{"compound": "an Al vacancy near the interface of SiO2 on the polar faces of Al0.25Ga0.75N", "system": "5.9 Å into the Al0.25Ga0.75N from interface 1, the metal face, (0001), of Al0.25Ga0.75N against SiO2, at a site bonded to 4 N", "method": "HISS", "remark": "one site in one model; the defect moves or rebonds away from this site; not converged with the cell's size; a broken-symmetry spin state; the same calculation in HSE06 missed its lab check", "disproportionation energy U_eff for 2 D^q → D^(q+1) + D^(q−1), q = +1 [eV]": -0.21}